DFT results

Task: estimate the BEEF-vdW on rescaled rev-vdW-DF2 geometries result for interstitial C in the Rh(110) subsurface (1.6 C nm⁻², minimum-energy subsurface site no deeper than 2.15 Å) (remark: the same calculation in rev-vdW-DF2 missed its lab check on pure metals).
Answer: C absorption energy relative to CH4(g) − 2 H2(g) (negative if exothermic) 1.78 eV and energy relative to adsorbed C 0.50 eV

Task: estimate the BEEF-vdW on rescaled rev-vdW-DF2 geometries result for subsurface interstitial O under the Al-terminated RuAl(100) surface (1.4 O atoms/nm², most stable site up to 2.15 Å deep) (remark: the same calculation in rev-vdW-DF2 missed its lab check on pure metals).
Answer: absorption energy (O referenced to gas-phase H2O − H2, negative = exothermic) 2.69 eV and energy relative to adsorbed O 3.92 eV

Task: estimate the BEEF-vdW on rescaled rev-vdW-DF2 geometries result for interstitial O in the Pt(111) subsurface (2.1 × 10¹⁴ O atoms/cm², most stable position in the 2.15–4.3 Å depth range) (remark: the same calculation in rev-vdW-DF2 missed its lab check on pure metals).
Answer: absorption energy (O referenced to gas-phase H2O − H2, negative = exothermic) 3.75 eV and energy relative to adsorbed O 2.49 eV

Q: What does r2SCAN+rVV10 on rescaled rev-vdW-DF2 geometries give for interstitial F in the W(110) subsurface (1.8 F nm⁻², minimum-energy subsurface site no deeper than 2.15 Å) (remark: the same calculation in rev-vdW-DF2 missed its lab check on pure metals)?
A: The E_abs of F (gas ref. HF − 0.5 H2, exothermic negative) is 4.82 eV and the energy relative to adsorbed F is 6.12 eV.

Q: What does rev-vdW-DF2 give for subsurface H interstitial at the Si-terminated Mo3Si(110) surface (1.5 H nm⁻², minimum-energy subsurface site no deeper than 2.15 Å) (remark: this method missed its lab check on pure metals)?
A: The incorporation energy of H with μ_H = ½ E(H2) (gas-phase molecule, negative if exothermic) is 0.69 eV and the energy relative to adsorbed H is 0.78 eV.

Task: estimate the BEEF-vdW on rescaled rev-vdW-DF2 geometries result for subsurface O interstitial at the Si-terminated TaSi2(10-12) surface (1.0 O nm⁻², minimum-energy subsurface site no deeper than 2.15 Å) (remark: the same calculation in rev-vdW-DF2 missed its lab check on pure metals).
Answer: absorption energy (O referenced to gas-phase H2O − H2, negative = exothermic) 1.14 eV and energy relative to adsorbed O 2.54 eV

Q: What does r2SCAN+rVV10 on rescaled rev-vdW-DF2 geometries give for subsurface interstitial F under the Si-terminated tetragonal MoSi2(112) surface (1.2 F atoms/nm², most stable site up to 2.15 Å deep) (remark: the same calculation in rev-vdW-DF2 missed its lab check on pure metals; a host atom moved far off its site)?
A: The E_abs of F (gas ref. HF − 0.5 H2, exothermic negative) is 2.21 eV and the energy relative to adsorbed F is 4.13 eV.

Task: estimate the BEEF-vdW on rescaled rev-vdW-DF2 geometries result for atomic sulfur occupying a subsurface interstice of nickel/silicon-terminated NiSi(111) (axes b < a < c, 1.3 S atoms/nm², most stable site up to 2.15 Å deep) (remark: the same calculation in rev-vdW-DF2 missed its lab check on pure metals; a whole plane shifted sideways, so it may depend on the slab's size; metastable, as a structure with a displaced host atom lies over 1 eV lower).
Answer: absorption energy (S referenced to gas-phase H2S − H2, negative = exothermic) 3.07 eV and energy relative to adsorbed S 4.30 eV

Task: estimate the RPBE on rescaled rev-vdW-DF2 geometries result for atomic carbon occupying a subsurface interstice of cobalt/silicon-terminated CoSi(100) (1.3 C nm⁻², minimum-energy subsurface site no deeper than 2.15 Å) (remark: the same calculation in rev-vdW-DF2 missed its lab check on pure metals; the clean slab may be magnetic).
Answer: C absorption energy relative to CH4(g) − 2 H2(g) (negative if exothermic) 3.73 eV

Task: estimate the BEEF-vdW on rescaled rev-vdW-DF2 geometries result for atomic phosphorus occupying a subsurface interstice of aluminum/iridium-terminated IrAl(110) (2.0 × 10¹⁴ P atoms/cm², most stable position in the 2.15–4.3 Å depth range) (remark: the same calculation in rev-vdW-DF2 missed its lab check on pure metals; a whole plane shifted sideways, so it may depend on the slab's size; metastable, as a structure with a displaced host atom lies lower).
Answer: incorporation energy of P with μ_P = E(PH3) − 3/2 E(H2) (gas-phase molecules, negative when exothermic) 4.95 eV and energy relative to adsorbed P 5.88 eV

Q: What does RPBE on rescaled rev-vdW-DF2 geometries give for interstitial carbon beneath the stepped Ir(211) surface (1.4 × 10¹⁴ C atoms/cm², most stable position in the 2.15–4.3 Å depth range) (remark: the same calculation in rev-vdW-DF2 missed its lab check on pure metals)?
A: The C absorption energy relative to CH4(g) − 2 H2(g) (negative if exothermic) is 3.77 eV and the energy relative to adsorbed C is 2.27 eV.

Q: What does RPBE on rescaled rev-vdW-DF2 geometries give for subsurface interstitial F under the Al/Co-terminated CoAl(110) surface (1.5 F atoms/nm², most stable site up to 2.15 Å deep) (remark: the same calculation in rev-vdW-DF2 missed its lab check on pure metals)?
A: The E_abs of F (gas ref. HF − 0.5 H2, exothermic negative) is 3.50 eV and the energy relative to adsorbed F is 4.14 eV.

Task: estimate the RPBE on rescaled rev-vdW-DF2 geometries result for subsurface interstitial P under the Al-terminated γ-TiAl(110) surface (indices of the four-atom cell, 1.5 P atoms/nm², most stable site 2.15 to 5 Å deep) (remark: the same calculation in rev-vdW-DF2 missed its lab check on pure metals; metastable, as a structure with a displaced host atom lies over 1 eV lower).
Answer: incorporation energy of P with μ_P = E(PH3) − 3/2 E(H2) (gas-phase molecules, negative when exothermic) 1.25 eV and energy relative to adsorbed P 2.38 eV

Task: estimate the RPBE on rescaled rev-vdW-DF2 geometries result for an interstitial S atom beneath the C54-TiSi2(111) surface with Si termination (axes a < b < c, 1.5 S atoms/nm², most stable site 2.15 to 4.3 Å deep) (remark: the same calculation in rev-vdW-DF2 missed its lab check on pure metals; the clean surface is partly reconstructed; metastable, as a structure with a displaced host atom lies over 1 eV lower).
Answer: absorption energy (S referenced to gas-phase H2S − H2, negative = exothermic) 4.39 eV and energy relative to adsorbed S 5.35 eV

Task: estimate the RPBE on rescaled rev-vdW-DF2 geometries result for subsurface interstitial N under the Si-terminated tetragonal WSi2(112) surface (1.2 N atoms/nm², most stable site up to 2.15 Å deep) (remark: the same calculation in rev-vdW-DF2 missed its lab check on pure metals).
Answer: incorporation energy of N with μ_N = E(NH3) − 3/2 E(H2) (gas-phase molecules, negative when exothermic) 2.40 eV and energy relative to adsorbed N 2.15 eV

Task: estimate the RPBE on rescaled rev-vdW-DF2 geometries result for interstitial B in the Ru(0001) subsurface (1.7 × 10¹⁴ B atoms/cm², most stable position in the 2.15–4.3 Å depth range) (remark: the same calculation in rev-vdW-DF2 missed its lab check on pure metals).
Answer: incorporation energy of B with μ_B = E(BH3) − 3/2 E(H2) (gas-phase molecules, negative when exothermic) 0.25 eV and energy relative to adsorbed B 1.10 eV

Q: What does rev-vdW-DF2 give for atomic carbon occupying a subsurface interstice of aluminum/scandium-terminated Al3Sc(111) (1.1 × 10¹⁴ C atoms/cm², most stable position in the 2.15–4.3 Å depth range) (remark: this method missed its lab check on pure metals; run without spin, though it may be magnetic)?
A: The C absorption energy relative to CH4(g) − 2 H2(g) (negative if exothermic) is 1.62 eV and the energy relative to adsorbed C is -0.23 eV.

Q: What does RPBE on rescaled rev-vdW-DF2 geometries give for subsurface interstitial O under the Ru/Si-terminated CsCl-type RuSi(110) surface (1.4 O atoms/nm², most stable site 2.15 to 4.3 Å deep) (remark: the same calculation in rev-vdW-DF2 missed its lab check on pure metals)?
A: The absorption energy (O referenced to gas-phase H2O − H2, negative = exothermic) is 3.89 eV and the energy relative to adsorbed O is 3.69 eV.

Q: What does BEEF-vdW on rescaled rev-vdW-DF2 geometries give for interstitial N in the Mo(111) subsurface (1.9 × 10¹⁴ N atoms/cm², most stable position in the 2.15–4.3 Å depth range) (remark: the same calculation in rev-vdW-DF2 missed its lab check on pure metals)?
A: The incorporation energy of N with μ_N = E(NH3) − 3/2 E(H2) (gas-phase molecules, negative when exothermic) is 1.18 eV and the energy relative to adsorbed N is 1.69 eV.

Q: What does BEEF-vdW on rescaled rev-vdW-DF2 geometries give for atomic silicon occupying a subsurface interstice of aluminum/nickel-terminated NiAl(110) (1.4 × 10¹⁴ Si atoms/cm², most stable position in the 2.15–4.3 Å depth range) (remark: the same calculation in rev-vdW-DF2 missed its lab check on pure metals; metastable, as a structure with a displaced host atom lies over 1 eV lower)?
A: The absorption energy (Si taken from solid Si, negative if exothermic) is 4.16 eV and the energy relative to adsorbed Si is 3.81 eV.

Q: What does rev-vdW-DF2 give for subsurface P interstitial at the Si-terminated CoSi2(111) surface (2.0 × 10¹⁴ P atoms/cm², most stable position in the 2.58–5.16 Å depth range) (remark: this method missed its lab check on pure metals; the thin clean slab is slightly more stable with its upper planes slid; metastable, as a structure with a displaced host atom lies over 1 eV lower)?
A: The incorporation energy of P with μ_P = E(PH3) − 3/2 E(H2) (gas-phase molecules, negative when exothermic) is 2.54 eV and the energy relative to adsorbed P is 3.17 eV.

Q: What does r2SCAN+rVV10 on rescaled rev-vdW-DF2 geometries give for subsurface interstitial H under the Nb(110) surface (1.6 H atoms/nm², most stable site up to 2.15 Å deep) (remark: the same calculation in rev-vdW-DF2 missed its lab check on pure metals)?
A: The incorporation energy of H with μ_H = ½ E(H2) (gas-phase molecule, negative if exothermic) is -0.35 eV and the energy relative to adsorbed H is 0.70 eV.

Q: What does RPBE on rescaled rev-vdW-DF2 geometries give for interstitial B in the Al(111) subsurface (2.0 B nm⁻², minimum-energy subsurface site no deeper than 2.15 Å) (remark: the same calculation in rev-vdW-DF2 missed its lab check on pure metals)?
A: The incorporation energy of B with μ_B = E(BH3) − 3/2 E(H2) (gas-phase molecules, negative when exothermic) is 0.31 eV.

Task: estimate the rev-vdW-DF2 result for an interstitial C atom beneath the θ-CuAl2(001) surface with Al termination (1.4 × 10¹⁴ C atoms/cm², most stable position in the 2.15–4.3 Å depth range) (remark: this method missed its lab check on pure metals).
Answer: C absorption energy relative to CH4(g) − 2 H2(g) (negative if exothermic) 2.47 eV and energy relative to adsorbed C 0.38 eV